Simulation summary

PBE gives Sc2InGaAl2N6 (C2) (C2 order with 57% unlike pairs) (remark: doubtful: it includes the strain energy of another functional's geometry) an energy relative to the C2 order with 71% unlike pairs of -7.597 meV/atom.